{"formula": "amorphous InGaZnO4 with a surface OH concentration of 6.9 per nm²", "case": "reaction O-Zr(NEtMe)3* + H2O → O-Zr(NEtMe)2(OH)* + HNEtMe (co-reactant's ligand exchange; following O-H* + Zr(NEtMe)4 → O-Zr(NEtMe)3* + HNEtMe; the grafted Zr is bonded to one O and one OH of the surface), 1.16 nm² surface cell", "xc": "r²SCAN+rVV10", "remark": "this method missed its lab check on barriers; a barrierless path may exist; a lower path may exist; one patch of a glass that a learned potential made", "E_a (relative to the adsorbed state) [eV]": 0.28, "E_TS relative to separated reactants [eV]": -0.84, "reverse barrier from the adsorbed products [eV]": 0.96, "effective energy barrier including the desorption step (largest climb from any state to any later state) [eV]": 0.70}